Q: What does rSCAN give for the Al(As)⁰ defect (next to 3 Al and 1 Ga) in GaAl3PAs3 [R3m] (32-atom cell, chemical potentials of the pure elements) (remark: doubtful: it includes the strain energy of another functional's geometry)?
A: The energy of formation is 3.35 eV.

Task: estimate the MACE-MPA-0+D3(BJ) (machine-learned potential) result for the V(O)⁰ defect (site 1 of 4) in BaSrTi2O6 [P4mm] (30-atom cell, chemical potentials of the pure elements).
Answer: energy of formation 5.23 eV

Task: estimate the PET-MAD-S 1.6 (machine-learned potential) result for a neutral Ca vacancy (next to 12 Al and 4 Cu) in Ca2CuAl7 [P4mm] (40-atom cell, from the pure elements).
Answer: energy of formation 3.12 eV

Task: estimate the MACE-MPA-0 (machine-learned potential) result for the V(Fe)⁰ defect in NaFeAs [P4/nmm] (24-atom cell, chemical potentials of the pure elements).
Answer: energy of formation 0.54 eV

Q: What does GGA-PBE give for a neutral Se-on-Pd antisite in PdSe2 [Pa-3] (24-atom cell, Se-rich)?
A: The energy of formation is 1.22 eV.

Q: What does PBE+D3(BJ) give for the V(Se)⁰ defect in SnZnSeTe [R3m] (28-atom cell, chemical potentials of the pure elements)?
A: The energy of formation is 2.12 eV.

Q: What does r²SCAN give for a neutral Si interstitial in Sn2Ge3Si3 [Pm] (32-atom cell, from the pure elements)?
A: The energy of formation is 2.74 eV.

Task: estimate the optB86b-vdW result for the V(Si)⁰ defect (site 1 of 2) in GeSi3O8 [Cmmm] (24-atom cell, chemical potentials of the pure elements) (remark: doubtful: it includes the strain energy of another functional's geometry).
Answer: energy of formation 13.93 eV

Q: What does r²SCAN give for the V(Al)⁰ defect in Al2Cu [P-3m1] (27-atom supercell, Cu-rich conditions) (remark: doubtful)?
A: The energy of formation is 1.14 eV.

Q: What does GGA-PBEsol give for the V(Ir)⁰ defect in C15 ScIr2 (24-atom supercell, Ir-rich conditions)?
A: The energy of formation is 2.10 eV.

Task: estimate the SevenNet-l3i5 (machine-learned potential) result for the V(Se)⁰ defect (site 5 of 5) in MgCdZn3Se5 [Imm2] (30-atom cell, chemical potentials of the pure elements).
Answer: energy of formation 3.27 eV

Q: What does LDA give for a neutral Al-on-Ga antisite in Ga2AlPAs2 [I-4m2] (30-atom cell, from the pure elements) (remark: doubtful: it includes the strain energy of another functional's geometry)?
A: The energy of formation is -0.38 eV.

Task: estimate the GGA-PBEsol result for the V(F)⁰ defect (site 4 of 4) in MnNi3F8 [P2/m] (24-atom cell, chemical potentials of the pure elements).
Answer: energy of formation 4.35 eV

Task: estimate the GGA-PBE result for the Si(W)⁰ defect in WMoSi4 [C2/m] (36-atom cell, chemical potentials of the pure elements) (remark: doubtful: it includes the strain energy of another functional's geometry).
Answer: energy of formation 4.90 eV

Q: What does r²SCAN give for the V(Li)⁰ defect in body-centered cubic Li (54-atom cell, chemical potentials of the pure elements) (remark: doubtful: it includes the strain energy of another functional's geometry)?
A: The energy of formation is 0.55 eV.
In experiments on Li (Im-3m), the vacancy formation energy is 0.48 eV (high end of differing experimental values).

Task: estimate the PET-OMAD-S (machine-learned potential) result for the V(C)⁰ defect (next to 6 Ta) in Ta3NbC4 [P4/mmm] (32-atom cell, chemical potentials of the pure elements).
Answer: energy of formation 0.51 eV

Task: estimate the optB88-vdW result for the Li(i)⁰ defect in wurtzite MgO [P6_3mc] (48-atom supercell, O-rich conditions) (remark: doubtful: it includes the strain energy of another functional's geometry).
Answer: energy of formation 1.71 eV

Q: What does SevenNet-l3i5 (machine-learned potential) give for the Ga(i)⁰ defect in In2GaAlN4 [Pm] (32-atom cell, chemical potentials of the pure elements)?
A: The energy of formation is 3.96 eV.

Task: estimate the LDA result for a neutral Cd vacancy in CdZnSe2 [P-4m2] (32-atom cell, from the pure elements) (remark: doubtful: it includes the strain energy of another functional's geometry).
Answer: energy of formation 3.21 eV

Q: What does GGA-PBE give for the V(Mo)⁰ defect in α-MoGe2 (24-atom supercell, Mo-rich conditions)?
A: The energy of formation is 2.39 eV.

Q: What does LDA give for the V(Se)⁰ defect in Mn2SeTe [Cm] (32-atom cell, chemical potentials of the pure elements) (remark: doubtful: it includes the strain energy of another functional's geometry)?
A: The energy of formation is 4.86 eV.

Q: What does PBEsol+D3(BJ) give for a neutral S vacancy (next to 4 Zn) in MgZn2S3 [P3m1] (24-atom cell, from the pure elements) (remark: doubtful: it includes the strain energy of another functional's geometry)?
A: The energy of formation is 4.25 eV.

Q: What does PBE+D3(BJ) give for the V(Te)⁰ defect in tetradymite-type Sb2SeTe2 [R-3m] (35-atom cell, chemical potentials of the pure elements)?
A: The energy of formation is 1.70 eV.

Task: estimate the r²SCAN result for the V(H)⁰ defect in α-NaH2N [Fddd] (32-atom cell, chemical potentials of the pure elements).
Answer: energy of formation 2.26 eV